Formula, Space group, Method, Result
NpSe2Br2, C2/m, r2SCAN+rVV10, intralayer electron effective mass 7.9 m0; n-type DOS effective mass 6.3 m0; effective density of states in the conduction band at room temperature 4e+20 cm^-3; energy difference from the first conduction band to the next with the same spin 0.01 eV; effective mass of a hole (m*h) 6.1 m0; in-plane hole effective mass 8.0 m0
hexagonal Ti6MnAl2, "P-62m, No. 189", r²SCAN, max. atomic-sphere spin moment ms 2.22 Bohr magnetons